First-principles data

Task: estimate the rev-vdW-DF2//r²SCAN+rVV10 result for the reaction O-Ta(NMe2)2(OH)2* + H2O → O-Ta(NMe2)(OH)3* + HNMe2 (co-reactant's ligand exchange; following O-H* + Ta(NMe2)5 → O-Ta(NMe2)4* + HNMe2 and then O-Ta(NMe2)4* + H2O → O-Ta(NMe2)3(OH)* + HNMe2 and then O-Ta(NMe2)3(OH)* + H2O → O-Ta(NMe2)2(OH)2* + HNMe2; the grafted Ta is bonded to one O and one OH of the surface) on α-cristobalite SiO2(101) with a single-silanol density of 4.9 nm⁻² (1.63 nm² cell) (remark: not checked against measurements).
Answer: E_ads before reaction (negative = bound) -0.74 eV, E(separated products) − E(separated reactants) -0.08 eV, E_rxn at the preferred site among those considered (non-interacting reactants to non-interacting products) -0.38 eV, ΔE_rxn from separated reactants to products still adsorbed on the surface -1.35 eV and energy cost of releasing the product molecule from the surface into the gas phase 1.28 eV

Task: estimate the r²SCAN+rVV10 result for the etch step (*Ge)(*GeH)2Ge• + CF3I(g) → (*Ge)(*GeH)2GeI + CF3(g) (the dangling bond taking I from CF3I) on H-terminated Ge(110) (one H per surface Ge atom) (1.36 nm² cell) (remark: not checked against measurements).
Answer: E_ads of the reactant (negative if bound) -0.27 eV, E(separated products) − E(separated reactants) -0.39 eV, E(adsorbed products) − E(separated reactants) -0.57 eV and energy required to desorb the volatile reaction product 0.17 eV

Q: What does HSE06-D3(BJ)//r²SCAN+rVV10 give for the etch step F2(g) → 2 F (together on the site's own Sn), with the surface's Si-Sn parted, and Si-F formed, and Sn-F parted (the first reaction of F2 near the Sn-Si dimer bond of (*Si)2(*SiF)SnF; Sn in place of the reacting Si atom) on Si(100)-(2×1), with one F on each dimer atom (1.18 nm² cell) (remark: not checked against measurements)?
A: The E_ads of the reactant (negative if bound) is 0.00 eV and the reaction energy ΔEr (product relative to isolated reactants) is -6.09 eV.

Q: What does rev-vdW-DF2//r²SCAN+rVV10 give for the reaction O-H* + SiCl4 → O-SiCl3* + HCl (first ligand exchange) on chlorinated α-Al2O3(0001), with 5.1 terminal Cl and 5.1 bridging OH per nm² (1.37 nm² cell) (remark: not checked against measurements)?
A: The E_ads before reaction (negative = bound) is -0.23 eV, the E(separated products) − E(separated reactants) is 1.77 eV, the E_rxn at the preferred site among those considered (non-interacting reactants to non-interacting products) is 1.56 eV, the ΔE_rxn from separated reactants to products still adsorbed on the surface is 1.62 eV and the energy cost of releasing the product molecule from the surface into the gas phase is 0.15 eV.